hexagonal Y₃GeN₂ in P6₃/mmc | r²SCAN | imaginary part of the interband dielectric function at 0.5 eV: 25 | imaginary part of the interband dielectric function at 0.75 eV: 21 | imaginary part of the interband dielectric function at 1 eV: 23 | imaginary part of the interband dielectric function at 1.25 eV: 21 | imaginary part of the interband dielectric function at 1.5 eV: 20 | imaginary part of the interband dielectric function at 2 eV: 11
tetragonal In₅NiMg₈ in I4̄ | r²SCAN | imaginary part of the interband dielectric function at 0.5 eV: 211 | imaginary part of the interband dielectric function at 0.75 eV: 140 | imaginary part of the interband dielectric function at 1 eV: 85 | imaginary part of the interband dielectric function at 1.25 eV: 52 | imaginary part of the interband dielectric function at 1.5 eV: 35 | imaginary part of the interband dielectric function at 2 eV: 21
Sc2RuC2 in P4/mbm | r²SCAN | imaginary part of the interband dielectric function at 0.5 eV: 35 | imaginary part of the interband dielectric function at 0.75 eV: 38 | imaginary part of the interband dielectric function at 1 eV: 18 | imaginary part of the interband dielectric function at 1.25 eV: 12 | imaginary part of the interband dielectric function at 1.5 eV: 10 | imaginary part of the interband dielectric function at 2 eV: 13
hexagonal HfSc in P6̄m2 | r²SCAN | imaginary part of the interband dielectric function at 0.5 eV: 52 | imaginary part of the interband dielectric function at 0.75 eV: 29 | imaginary part of the interband dielectric function at 1 eV: 21 | imaginary part of the interband dielectric function at 1.25 eV: 20 | imaginary part of the interband dielectric function at 1.5 eV: 20 | imaginary part of the interband dielectric function at 2 eV: 22